Calculated properties

Calculations on a vacant arsenic site near the boundary between the Al2O3 overlayer and indium-terminated InAs(001) (8.2 Å into the InAs from interface 2, the lower cation-terminated (001) face of InAs against Al2O3, at a site bonded to 4 In) with TASK (remark: one site in one model; a metastable level in HSE06; the same calculation in HSE06 missed its lab check) yield a (0/-1) charge transition level above the VBM of InAs of 0.28 eV.